Simulation summary

DFT (r2SCAN) run on Sc6Al2N [Fm-3m, no. 225], neutral H_i, 36-atom cell, μi = μi(pure element) finished: ΔEf = -0.74 eV
DFT (r2SCAN) run on Cd3Hg3SeTe5 [P3m1], neutral Cd vacancy (site 2 of 3), 36-atom cell, from the pure elements finished: ΔEf = 2.77 eV
DFT (PBEsol) run on IrIn8O8 [I4/mmm], neutral C interstitial, 34-atom cell, from the pure elements finished: ΔEf = 1.45 eV
DFT (r2SCAN) run on TiIrO4 [Pmn2_1, no. 31], neutral Va_O (next to 2 Ir and 1 Ti), 48-atom cell, μi = μi(pure element) finished: ΔEf = 3.58 eV
DFT (PBEsol) run on BiGaSe3 [P-1, no. 2], neutral F_i, 30-atom cell, μi = μi(pure element) finished: ΔEf = -2.25 eV
MS2 run on NbWMo2Si8 [I4/mmm], neutral Si-on-Mo antisite, 24-atom cell, from the pure elements (remark: doubtful: it includes the strain energy of another functional's geometry) finished: ΔEf = 4.93 eV
DFT (PBEsol) run on Y8P3Se4S [R-3m, no. 166], neutral Va_Y (next to 2 P, 1 S and 3 Se), 32-atom cell, μi = μi(pure element) finished: ΔEf = 2.77 eV
DFT (PBEsol) run on Mo5Cr3N8 [Pmm2], neutral Cr vacancy (site 2 of 2), 32-atom cell, from the pure elements (remark: doubtful: the cells may be in different spin or electronic states, so their differences needn't come from the stated change) finished: ΔEf = 1.56 eV
DFT (r2SCAN) run on hexagonal promethium(III) oxide, neutral Va_O (4-fold site), 30-site supercell, μ_O at the O-rich limit finished: ΔEf = 6.87 eV
DFT (PBEsol) run on CrRh4Ga3 [R-3m, no. 166], neutral Rh_Ga (8-fold site), 32-atom cell, μi = μi(pure element) finished: ΔEf = 2.22 eV
DFT (PBEsol) run on CaMgZn2Al [I-4m2, no. 119], neutral Mg_i, 25-atom cell, μi = μi(pure element) finished: ΔEf = 1.87 eV
DFT (PBEsol) run on Pd5Au2Cu [Pbam, no. 55], neutral Va_Cu, 32-atom cell, μi = μi(pure element) finished: ΔEf = 1.44 eV
DFT (PBEsol) run on K2CdPbO4 [P2/m], neutral Pb vacancy, 32-atom cell, from the pure elements finished: ΔEf = 7.68 eV
r2SCAN+D3(BJ) run on Ti4Nb4Zn [I4/mmm, no. 139], neutral Zn_Nb, 27-atom cell, μi = μi(pure element) finished: ΔEf = -0.11 eV
vdW-DF-C09 run on SnZnSe2 [Pmmn, no. 59], neutral O_i, 32-atom cell, μi = μi(pure element) (remark: doubtful: it includes the strain energy of another functional's geometry) finished: ΔEf = -1.24 eV
hybrid DFT (HSE06) run on Na2Ba2UO2S4 [P-1, no. 2], neutral Va_Ba, 44-atom cell, μi = μi(pure element) (remark: doubtful: it includes the strain energy of another functional's geometry) finished: ΔEf = 6.23 eV
PET-OMat-S (machine-learned potential) run on La2ScPt3Si4 [P-4m2, no. 115], neutral Sc_Pt (5-fold site), 30-atom cell, μi = μi(pure element) finished: ΔEf = 2.86 eV
DFT (r2SCAN) run on ScNi2P2 [I4/mmm, no. 139], neutral Ni_Sc, 25-atom cell, μi = μi(pure element) finished: ΔEf = 3.55 eV
DFT (r2SCAN) run on TiV7 [R-3m, no. 166], neutral Va_V (next to 1 Ti and 13 V), 32-site supercell, μ_Ti at the Ti-rich limit finished: ΔEf = 2.10 eV
DFT (r2SCAN) run on Ir2Rh9Pt [P4/mmm, no. 123], neutral Va_Rh (site 4 of 4), 48-atom cell, μi = μi(pure element) finished: ΔEf = 1.61 eV
SCAN run on LaCo2BP [I4mm, no. 107], neutral B_P, 25-atom cell, μi = μi(pure element) (remark: doubtful: it includes the strain energy of another functional's geometry) finished: ΔEf = 1.67 eV
DFT (r2SCAN) run on Mg3IrZn8 [P3m1, no. 156], neutral Va_Zn (site 3 of 4), 36-atom cell, μi = μi(pure element) finished: ΔEf = 0.37 eV
DFT (r2SCAN) run on SrCoAsO6 [P312, no. 149], neutral F_i, 27-atom cell, μi = μi(pure element) finished: ΔEf = -1.50 eV
rev-vdW-DF2 run on Sn2S3Te [P3m1], neutral Te vacancy, 24-atom cell, from the pure elements finished: ΔEf = 0.20 eV
DFT (PBEsol) run on Mg3TiRh4 [R-3m], neutral Rh-on-Ti antisite, 32-atom cell, from the pure elements finished: ΔEf = 3.06 eV
PET-MAD-S 1.6 (machine-learned potential) run on 2H-WTe2 [P63/mmc], neutral W-on-Te antisite, 24-atom cell, Te-rich (remark: doubtful: it includes the strain energy of another functional's geometry) finished: ΔEf = 4.29 eV
PET-MAD-S 1.6 (machine-learned potential) run on La2Ir4CuGa3 [P-4m2], neutral Cu interstitial, 30-atom cell, from the pure elements finished: ΔEf = 1.10 eV
DFT (LDA) run on Pb2SnSeTe2 [P1, no. 1], neutral Va_Te (site 2 of 4), 24-atom cell, μi = μi(pure element) (remark: doubtful: it includes the strain energy of another functional's geometry) finished: ΔEf = 2.07 eV
r2SCAN+SOC run on Sc2Ir5B2Si [P4/mbm, no. 127], neutral Va_B, 40-atom cell, μi = μi(pure element) (remark: doubtful: it includes the strain energy of another functional's geometry) finished: ΔEf = 0.54 eV
MACE-MPA-0 (machine-learned potential) run on Ge6SSe3Te2 [P3m1, no. 156], neutral Va_Te (site 2 of 2), 36-atom cell, μi = μi(pure element) finished: ΔEf = 1.79 eV
DFT (r2SCAN) run on Ca4Sb2S [I-42d], neutral Sb vacancy, 28-atom cell, from the pure elements finished: ΔEf = 4.11 eV
r2SCAN+rVV10 run on stannous chloride (SnCl2) [C2/m, no. 12], neutral Va_Sn (5-fold site), 27-site supercell, μ_Cl at the Cl-rich limit finished: ΔEf = -2.72 eV